Simulation summary

Crystal & Space group & Method & Arithmetic mean of the Voigt and Reuss shear moduli [GPa] & VRH Young's modulus [GPa] \\
\hline
AsBInP & Pmm2 & PBE & 41.95 & 107.5 \\